Computed values

PBEsol predicts that Al2Cd (I4/mmm) has an electronic density of states near the Fermi level (within about 0.2 eV) of 0.376 states/eV per atom and an average band velocity magnitude at E$_F$ of 13.43 10⁵ m/s.
PBE gives a thin (100)-oriented layer of NaFeAs (around 14 Å in thickness, indices relative to the ordered structure's axes) (remark: doubtful) an electronic density of states near the Fermi level (within about 0.2 eV) of 0.859 states/eV per atom.
PBE predicts that WMo (Cmmm) has an electronic density of states near the Fermi level (within about 0.2 eV) of 0.535 states/eV per atom.
PBEsol predicts that the (100) facet of Ti$_2$Mo$_2$CN (Imm2) (6.3 Å thick film) has an electronic density of states near the Fermi level (within about 0.2 eV) of 0.927 states/eV per atom.
PBE gives the (100) surface of Ni2GaSb (Pmn21) (7.3 Å film) an electronic density of states near the Fermi level (within about 0.2 eV) of 0.745 states/eV per atom.
AM05 gives the (11-20) surface of NbSiC2 (R3m) (9.6 Å film) an electronic density of states near the Fermi level (within about 0.2 eV) of 0.331 states/eV per atom.
PBEsol predicts that a thin (001)-oriented layer of PtCu$_4$ (t$_{film}$ ≈ 13 Å, surface ∥ parent {110}_cubic) has an electronic density of states near the Fermi level (within about 0.2 eV) of 0.416 states/eV per atom.
PBEsol gives a sheet of CrSeTe (P3m1) (2 layers) an electronic density of states near the Fermi level (within about 0.2 eV) of 0.540 states/eV per atom, a spin polarisation in the vicinity of the Fermi level of 65.73 % and a largest on-site spin moment of 2.458 μ_B.
PBEsol predicts that the (100) facet of AlWMo (I4mm) (8.1 Å thick film) has an electronic density of states near the Fermi level (within about 0.2 eV) of 0.805 states/eV per atom.
r2SCAN predicts that the (111) surface of L12 AuCu3 (Pm-3m) (12.9 Å film) has an electronic density of states near the Fermi level (within about 0.2 eV) of 0.255 states/eV per atom.
LDA predicts that a thin (110)-oriented layer of SnPbS$_2$ (t$_{film}$ ≈ 12 Å, surface ∥ parent {100}_cubic, outermost Pb → Hg) has an electronic density of states near the Fermi level (within about 0.2 eV) of 0.282 states/eV per atom.
PBEsol predicts that the (001) facet of B1 HfC (11.6 Å thick film) has an electronic density of states near the Fermi level (within about 0.2 eV) of 0.149 states/eV per atom.
r2SCAN+rVV10 predicts that the (110) surface of LiMg2Ag (Fm-3m) (11.8 Å film) has an electronic density of states near the Fermi level (within about 0.2 eV) of 0.455 states/eV per atom.
PBE gives the (001) facet of Mg$_3$Ru$_2$ (P4$_1$32) (3.5 Å thick film) an electronic density of states near the Fermi level (within about 0.2 eV) of 1.019 states/eV per atom.
revPBE predicts that FeRh$_2$Ni (P$\bar{6}$m2) (remark: doubtful) has an electronic density of states near the Fermi level (within about 0.2 eV) of 1.780 states/eV per atom and an average band velocity magnitude at E$_F$ of 2.548 10⁵ m/s.
optB86b-vdW predicts that orthorhombic PtSi (Pnma) has an electronic density of states near the Fermi level (within about 0.2 eV) of 0.234 states/eV per atom.
PBE gives the (0001) facet of RhPd$_2$ (P$\bar{3}$m1) (13.5 Å thick film) an electronic density of states near the Fermi level (within about 0.2 eV) of 2.148 states/eV per atom.
PBE gives the (110) facet of InLiO (P4/mmm) (8.6 Å thick film) an electronic density of states near the Fermi level (within about 0.2 eV) of 0.166 states/eV per atom.
r2SCAN+SOC predicts that the (100) facet of ThRh$_2$Si$_2$ (I4/mmm) (8.1 Å thick film) (remark: doubtful) has an electronic density of states near the Fermi level (within about 0.2 eV) of 0.403 states/eV per atom.
vdW-DF-C09 gives a free-standing 2D crystal of NbSTe (R3m) (number of layers: 3) an electronic density of states near the Fermi level (within about 0.2 eV) of 0.849 states/eV per atom.
PBE gives the (11$\bar{2}$0) facet of Pb$_2$CGe (R3m) (6.2 Å thick film) (remark: doubtful: the cells may differ in a second way, such as a distortion that only some of them made, so their differences needn't come from the stated change) an electronic density of states near the Fermi level (within about 0.2 eV) of 0.381 states/eV per atom.
AM05 predicts that a thin (001)-oriented layer of NiH (t ≈ 7 Å, outermost Ni atoms replaced with Li) has an electronic density of states near the Fermi level (within about 0.2 eV) of 0.290 states/eV per atom.
PBEsol predicts that the (100) facet of Lu$_2$Pd$_2$In (P4/mbm) (11.4 Å thick film) has an electronic density of states near the Fermi level (within about 0.2 eV) of 0.553 states/eV per atom.
LDA+SOC predicts that the (10$\bar{1}$1) facet of IrTe$_2$ (P$\bar{3}$m1) (8.6 Å thick film) has an electronic density of states near the Fermi level (within about 0.2 eV) of 0.681 states/eV per atom.